Simulation summary

tetragonal LaTi₂GaC (P4/mmm) by PBEsol+DMFT → largest long-lived d-shell local moment in the paramagnetic state 0.354 Bohr magnetons, maximum short-time (τ = 0) d-shell moment 1.613 Bohr magnetons, quasiparticle mass renormalisation 1.413